DFT results

Calculations on an ordered monolayer of C6H6O (R-OH → RO* + H*, R = phenyl, H* on a surface anion) on clean (111) facet of Cu2O (3.23 molecules per nm², 1 per cell) with BEEF-vdW on rev-vdW-DF2 geometries (remark: not checked against measurements; a non-stoichiometric surface may be more stable; includes a rearrangement of the surface) yield a ΔE_rxn per molecule (vs uncoated surface + gas, negative if favourable) of -1.03 eV.